Simulation summary

HSE06 on r2SCAN+rVV10 geometries gives HfO2 (polar orthorhombic, No. 29) doped with La on 6.25% of cation sites and H on 3.12% of anion sites (stress-free, single Hf30La2O62H2 special quasirandom structure, collective polarization reversal through the nonpolar tetragonal intermediate) (remark: the tetragonal structure is distorted) a calculated energy band gap (at the transition state) of 5.83 eV.